crystal; case; functional; remark; result
BuPO3H2 adsorbed on bare TiN(100); coverage 0.56 per nm², reacted: split into C4H10PO3 (on Ti) and H (on Ti), 1 O-H bond opened; rev-vdW-DF2; "the same calculation in r2SCAN+rVV10 missed its lab check; other products may be lower"; reactive adsorption energy relative to the gas-phase molecule (negative = exothermic) -2.90 eV
amorphous oxide with a metal composition of In:Ga:Zn = 1:3:6; "Zn atom (bonded to 4 O; 3.17 Å from the defect) at interstitial H (charge +1; as a hydroxyl; nearest metals Zn at 2.4 Å, Zn at 2.5 Å, Zn at 2.6 Å, Zn at 2.8 Å and Zn at 2.9 Å)"; LAK on r²SCAN geometries; "such values missed their lab check; a learned potential made the glass; includes a lasting rearrangement of the glass"; ⁶⁷Zn quadrupole coupling constant (C_Q) 32.3 MHz
SiF2(ads) on CoSi2(111) with Si termination; -; RPBE//rev-vdW-DF2; the same calculation in rev-vdW-DF2 missed its lab check; "adsorption energy ΔE_ads (exothermic negative) -1.59 eV; formation energy taking HF(g), SiH4(g) and H2(g) as reference states -2.48 eV"
complex formation step NH3 + [Cr(NH3)5(H2O)]³⁺ ⇌ [Cr(NH3)6]³⁺ + H2O in aqueous medium; -; PBE0-D3(BJ)/SMD//B3LYP-D4 with no outer waters; "the same calculation in ωB97M-V/SMD missed its lab check; the method's mean absolute error on like measurements is 8.8 log units"; log10 of the stability constant at 25 °C 5.5